PET-OMat-S (machine-learned potential) run on Ba2Ir3Pt intermetallic [C2/c, no. 15] finished: G_VRH = 44.61 GPa, modulus of elasticity (Hill average) = 118.7 GPa, max. Γ phonon freq. (computed cell) = 143.8 cm^-1, ΔE relative to the R-3m configuration = -4.087 meV atom⁻¹, ν_VRH = 0.330, v_L (polycrystal) = 3.589 km/s
MACE-MPA-0 (machine-learned potential) run on EuPtAl2 intermetallic [R-3m, no. 166] finished: G_VRH = 32.84 GPa, modulus of elasticity (Hill average) = 85.59 GPa, total energy with respect to the Cmcm structure = 108.9 meV atom⁻¹, ν_VRH = 0.303, v_L (polycrystal) = 3.920 km/s, aggregate shear-wave velocity V_S = 2.084 km/s